Computed values

According to DFT (r2SCAN), CuSbO3F (P-1) (at 600 K) has a frequency below which phonons contribute 50% of κ_L in 100 nm grains of 69 1/cm and a frequency below which phonons contribute 90% of κ_L in 100 nm grains of 278 1/cm.